Calculated properties

compound, symmetry, case, method, result
tetragonal YNbSn, P4/nmm, "(100) facet, 10.4 Å film", DFT (r2SCAN), surface energy 1.54 J/m²
rhombohedral TiV3O6, R3, -, SevenNet-l3i5 (machine-learned potential), bulk modulus 163 GPa
TaNb4CN4, I4mm, "(110) surface, 4.4 Å film", DFT (r2SCAN), work function 3.00 eV
wurtz-stannite Ag2CdGeS4, -, "As(S) center (site 2 of 3), 1 in 16", DFT (r2SCAN), lattice constant a 7.744 Å; lattice constant b 7.133 Å; lattice constant c 6.692 Å; mean distance from the doped site to its 4 nearest neighbours 2.539 Å; change in volume per atom 0.499 %
tetragonal FrK2NbO4, I-42m, -, hybrid DFT (HSE06), lattice constant a 6.527 Å; lattice constant c 8.405 Å; density 4.250 g/cm³; mean distance to the nearest neighbour 2.227 Å; shortest distance between two atoms 1.848 Å
tetragonal YTi2Rh3, P4/mmm, -, DFT (r2SCAN), density of states within about 0.2 eV of the Fermi level 0.592 states/eV per atom
YWN3, C2/m, "(010) surface, 5.3 Å film", r²SCAN+SOC, electron affinity 4.41 eV
orthorhombic Sc2LiAlGa, Pmc21, -, HSE12s, density of states within about 0.4 eV of the Fermi level 0.579 states/eV per atom; energy of mixing from Sc2LiGa2 and Sc2LiAl2 in the P4/mbm structure -0.577 meV/atom
Mn2AsSb, P-6m2, "(11-20) surface, 3.7 Å film", HISS, theoretical band gap 0.00 eV
tetragonal TaWCr2, P4/mmm, "V(Cr)^{0} center, 32-atom cell", HSE03, density of states within about 0.4 eV of the Fermi level 0.630 states/eV per atom
A15 Ti3Au, -, "As(Au) center, 1 in 8", r²SCAN+SOC, density of states within about 0.4 eV of the Fermi level 0.943 states/eV per atom
SnO2, P-3m1, "sheet, 1 layer", CHGNet 0.3.0+D3(BJ) (machine-learned potential), cleavage energy 0.37 J/m²